Computed values

crystal; space group; system; method; remark; average electron effective mass [m_0]
monoclinic MgCd2ZnTe4; Cm, monoclinic; +1.5% shear strain between [100] and [010]; PBEsol; -; 0.09
pyrochlore La2Hf2O7; Fd-3m; -; PBEsol; doubtful; 1.91